DFT results

HSE06 run on MgPtPd2 (P4/mmm) (remark: doubtful) finished: mean Fermi velocity = 4.725 10⁵ m/s
SevenNet-l3i5 (machine-learned potential) run on YAl3N4 (I-42m, tetragonal) finished: energy of formation = -1.31 eV per atom
MACE-MPA-0 (machine-learned potential) run on IrIn2 (C2/m, monoclinic), +1.5% biaxial strain in the (001) plane finished: volume = 21.1 Å³ per atom
GGA-PBEsol run on CdMg2ZnSeTe3 (Amm2, orthorhombic) finished: energy of formation = -0.64 eV per atom